Calculated properties

Calculations on the reaction O-H* + AlMe3 → O-AlMe2* + CH4 (first ligand exchange) on GaN(0001), with OH on three in four of the top Ga atoms and H2O on the rest (1.05 nm² cell) with r2SCAN+rVV10 (remark: the polar slab has an unscreened field) yield a net charge of the reacting H atom from Bader analysis of the transition state of 0.50 e, a net charge of the reacting Al atom from Bader analysis of the transition state of 2.44 e and a net charge of the reacting C atom from Bader analysis of the transition state of -0.64 e. Calculations on the reaction O-H* + MgCp2 → O-Mg(C5H5)* + CpH (first ligand exchange) on hydroxylated wurtzite ZnO(10-10), with 3.0 terminal OH, 3.0 bridging OH and 3.0 H2O per nm² (1.34 nm² cell) with r2SCAN+rVV10 (remark: other bonds change too) yield a net charge of the reacting H atom from Bader analysis of the transition state of 0.46 e and a net charge of the reacting Mg atom from Bader analysis of the transition state of 1.74 e. With r2SCAN+rVV10, we obtain for the reaction N-H* + Al(NMe2)3 → N-Al(NMe2)2* + HNMe2 (first ligand exchange) on (0001)-oriented beta-Si₃N₄ with surface concentrations of 6.0 NH₂/nm2 and 6.0 NH/nm2 (1.50 nm² surface cell) (remark: charges from the smooth valence density) an atoms-in-molecules (Bader) charge on the reacting hydrogen in the activated complex of 0.46 e and an atoms-in-molecules (Bader) charge on the reacting aluminum in the activated complex of 2.41 e. With r2SCAN+rVV10, we obtain for the reaction O-H* + O-Mg(OH)* → (O)2Mg* + H2O (condensation; following O-H* + MgCp2 → O-Mg(C5H5)* + CpH and then O-Mg(C5H5)* + H2O → O-Mg(OH)* + CpH; the grafted Mg is bonded to one O and two OH of the surface) on non-crystalline SiO₂ bearing 4.1 surface OH groups per nm² (1.45 nm² surface cell) (remark: one patch of a glass that a learned potential made; the starting surface has a lower form; charges from the smooth valence density) an atoms-in-molecules (Bader) charge on the reacting hydrogen in the activated complex of 0.67 e and an atoms-in-molecules (Bader) charge on the reacting magnesium in the activated complex of 1.70 e.